* model 2 of the a-SiO₂/a-InGaZnO₄ interface with a nearby O vacancy and added F, 1.7 Å into the amorphous SiO2 from interface 1: DFT (r2SCAN) (remark: one site in one model; includes a wider rearrangement of the stack; a nearby site is lower; a lower state of another sort isn't counted; not checked against measurements) Eb(F) referenced to F interstitial 5.4 Å inside a-SiO₂, bound > 0, EF = EV of a-InGaZnO₄ 3.32 eV, energy to release F to an interstitial site 5.4 Å into amorphous SiO₂, Fermi level at mid-gap of amorphous InGaZnO₄ 4.08 eV